Simulation summary

monoclinic HfO2 (-111) surface after fluorination (18.3 × 10¹⁴ F atoms/cm²), N atom (bonded to 3 H, and to Hf of the surface; donating an H bond to F) of intact adsorbed NH3, adsorbed at a surface density of 0.76 × 10¹⁴ per cm²
functional: HSE06 ΔSCF on r2SCAN+rVV10 geometries
remark: not checked against measurements; the surface is metastable, as it has a lower form; a bond of the surface opens
EB(N 1s) − EB(N 1s of N bonded to 3 H in gas-phase NH3): 1.44 eV